DFT results

crystal, symmetry, functional, calculated band gap [eV]
RbAg2VSe3S, P1, G0W0 with spin-orbit coupling, 1.77
tetragonal OsW₁₁O₃₆, P4mm, HSE06, 0.42